{"formula": "SiF-Si bond at a vertex of a ten-atom silicon cage with H caps, as on Si(111), under oxidation by ClO⁻ in water", "case": "3 further explicit waters, etchant at 1 mol/L, multistep oxidation", "xc": "PBE0-D3(BJ)/SMD//B3LYP-D4", "remark": "this method missed its lab check; the vibrations don't confirm a saddle; only the oxidant's O transfer was searched, and its Cl transfer may be much faster", "Gibbs energy of activation at 25 °C taken as the largest increase from the reactants or any preceding minimum [kJ/mol]": 45.7, "log10 of the Eyring rate constant per bond (s⁻¹) at 25 °C and 1 M etchant": 4.8}
{"formula": "water attack on the Ge-H bond of the GeH2(GeH3)-H cluster (model for Ge), aided by H3PO4, in aqueous solution", "case": "3 further explicit waters, etchant at 1 mol/L, direct path with no adduct", "xc": "r2SCAN-D4/SMD//B3LYP-D4", "remark": "this method missed its lab check; ωB97M-V's barriers for Ge and SiGe are far above those from measured etch rates", "Gibbs energy of activation at 25 °C taken as the largest increase from the reactants or any preceding minimum [kJ/mol]": 139.6, "log10 of the Eyring rate constant per bond (s⁻¹) at 25 °C and 1 M etchant": -11.7}
{"formula": "Si–Si bond scission by aqueous HF2⁻ in SiF3-Si(SiH3)(GeH3)2 (SiGe cluster model)", "case": "3 further explicit waters, etchant at 1 mol/L, associative path", "xc": "LC-ωPBE-D3(BJ)/SMD//B3LYP-D4", "remark": "this method missed its lab check; a lower path may exist", "Gibbs energy of activation at 25 °C taken as the largest increase from the reactants or any preceding minimum [kJ/mol]": 58.1, "log10 of the Eyring rate constant per bond (s⁻¹) at 25 °C and 1 M etchant": 2.6}
{"formula": "In-N bond breaking by F⁻(aq) in InN modeled as an In(OH)2(H2O)-NHIn(OH)2(H2O) cluster", "case": "3 further explicit waters, etchant at 1 mol/L, a path on which the metal first binds the new group", "xc": "PBE0-D3(BJ)/SMD//B3LYP-D4", "remark": "this method missed its lab check; the metal has fewer neighbors than in many solids, so may react far more easily than its film; the metal may hold too few waters; ωB97M-V's barriers on metals are below measured ones; forms with a further bridge, which can be much lower, were left out", "Gibbs energy of activation at 25 °C taken as the largest increase from the reactants or any preceding minimum [kJ/mol]": 67.2}
{"formula": "aqueous cleavage of the Ga-O bond of Ga(OH)2(H2O)-OIn(OH)2(H2O) (a cluster model of an oxide of In, Ga, Zn or Sn, such as IGZO or ITO) by F⁻", "case": "3 further explicit waters, etchant at 1 mol/L, a path on which the metal first binds the new group", "xc": "PBE0-D3(BJ)/SMD//B3LYP-D4", "remark": "this method missed its lab check; the metal has fewer neighbors than in many solids, so may react far more easily than its film; the metal may hold too few waters; ωB97M-V's barriers on metals are below measured ones; forms with a further bridge, which can be much lower, were left out", "Gibbs energy of activation at 25 °C taken as the largest increase from the reactants or any preceding minimum [kJ/mol]": 29.4, "log10 of the Eyring rate constant per bond (s⁻¹) at 25 °C and 1 M etchant": 7.6}
{"formula": "aqueous cleavage of the Ga-O bond of Ga(OH)2(H2O)-OSn(OH)3 (a cluster model of an oxide of In, Ga, Zn or Sn, such as IGZO or ITO) by HF with H3O⁺", "case": "3 further explicit waters, etchant at 1 mol/L, its parts already together, a path on which the metal first binds the new group", "xc": "ωB97M-V/C-PCM//B3LYP-D4", "remark": "this method missed its lab check; the metal has fewer neighbors than in many solids, so may react far more easily than its film; the metal may hold too few waters; ωB97M-V's barriers on metals are below measured ones; forms with a further bridge, which can be much lower, were left out", "Gibbs energy of activation at 25 °C taken as the largest increase from the reactants or any preceding minimum [kJ/mol]": 57.7, "log10 of the per-bond transition state theory rate in s⁻¹ at 25 °C with 1 M preformed etchant complex": 2.7}
{"formula": "the aqueous cleavage of the Si-O bond of Si(OH)3-OB(OH)3⁻ (a cluster model of borosilicate glass) by two HF", "case": "3 further explicit waters, etchant at 1 mol/L, its parts already together, an alternative to the lowest path found, associative path", "xc": "PBE0-D3(BJ)/SMD//B3LYP-D4", "remark": "this method missed its lab check", "Gibbs energy of activation at 25 °C taken as the largest increase from the reactants or any preceding minimum [kJ/mol]": 69.8}
{"formula": "aqueous Cd–Se oxidation reaction between Br2 and the Cd(OH)(H2O)2–SeH molecular cluster model of CdSe", "case": "3 further explicit waters, etchant at 1 mol/L, multistep oxidation", "xc": "r2SCAN-D4/SMD//B3LYP-D4", "remark": "this method missed its lab check; rough, as its top isn't a saddle; the metal has fewer neighbors than in many solids, so may react far more easily than its film; the metal may hold too few waters; ωB97M-V's barriers on metals are below measured ones", "Gibbs energy of activation at 25 °C taken as the largest increase from the reactants or any preceding minimum [kJ/mol]": 23.3, "log10 of the Eyring rate constant per bond (s⁻¹) at 25 °C and 1 M etchant": 8.7}
{"formula": "the aqueous cleavage of the Si-N bond of SiF3-N(SiH3)2 (a cluster model of silicon nitride) by F⁻", "case": "6 further explicit waters, etchant at 1 mol/L, an alternative to the lowest path found, associative path", "xc": "ωB97M-V/C-PCM//B3LYP-D4", "remark": "this method missed its lab check; rough, as a constrained structure stands in for a saddle; ωB97M-V's Si-N barriers are far below those from measured etch rates", "Gibbs energy of activation at 25 °C taken as the largest increase from the reactants or any preceding minimum [kJ/mol]": 51.2}
{"formula": "reaction of the F⁻ anion with the silicon nitride model compound Si(OH)3-NHSiH3 to break the Si–N bond under aqueous conditions", "case": "6 further explicit waters, etchant at 1 mol/L, associative path", "xc": "PBE0-D3(BJ)/SMD//B3LYP-D4", "remark": "this method missed its lab check; ωB97M-V's Si-N barriers are far below those from measured etch rates", "Gibbs energy of activation at 25 °C taken as the largest increase from the reactants or any preceding minimum [kJ/mol]": 43.4, "log10 of the Eyring rate constant per bond (s⁻¹) at 25 °C and 1 M etchant": 5.2}
{"formula": "oxidation of SiH2(NH2)-H at its Si-H bond by HO2⁻ in aqueous solution (cluster model of H-rich nitride or polysilazane)", "case": "3 further explicit waters, etchant at 1 mol/L, an alternative to the lowest path found, multistep oxidation", "xc": "ωB97M-V/SMD//B3LYP-D4", "remark": "this method missed its lab check; rough, as a constrained structure stands in for a saddle; probably too high, as this functional overestimates saddles with a long O-O bond", "Gibbs energy of activation at 25 °C taken as the largest increase from the reactants or any preceding minimum [kJ/mol]": 90.3}
{"formula": "the aqueous cleavage of the Si-N bond of Si(CH2SiH3)(OH)2-NHSiH3 (a cluster model of SiCN) by HF with H3PO4", "case": "3 further explicit waters, etchant at 1 mol/L, its parts already together, associative path", "xc": "ωB97M-V/SMD//B3LYP-D4", "remark": "this method missed its lab check; ωB97M-V's Si-N barriers are far below those from measured etch rates", "Gibbs energy of activation at 25 °C taken as the largest increase from the reactants or any preceding minimum [kJ/mol]": 44.0, "log10 of the per-bond transition state theory rate in s⁻¹ at 25 °C with 1 M preformed etchant complex": 5.1}